CrMnAs (P4/nmm) / rev-vdW-DF2 / density of states within about 0.4 eV of the Fermi energy: 0.946 states/eV per atom / highest spin magnetic moment among all atomic sites: 2.585 μ_B [expt.: CrMnAs (Cu2Sb type, P4/nmm): ordered moment = 3.14 μB (for Mn, M(II) site, mainly Mn)]